{"formula": "thermal ALD of PtSi on Si-terminated PtSi(011) (axes b < a < c) from Pt(CH3)2(cod), then SiH2I2", "case": "doses: 10 Pa for 2 s then 100 Pa for 10 s, with 5 s purges, cod: 1,5-cyclooctadiene", "xc": "a mean-field microkinetic model on rev-vdW-DF2 (worse than guessing on published processes)", "remark": "this model missed its lab check; growth from the precursor alone may be false; the model has no sink for the precursor's carbon, so any that stays limits growth; some by-products' volatility is assumed; saturation is unsure, as dense layers rebuild the surface; no growth of PtSi, with solid C favoured; that may be false, as this functional puts deposition too far uphill", "net Pt GPC at 200 °C [atoms/nm²]": 0.00, "net Si GPC at 200 °C [atoms/nm²]": 0.00, "net Pt GPC at 300 °C [atoms/nm²]": 0.00, "net Si GPC at 300 °C [atoms/nm²]": 0.00}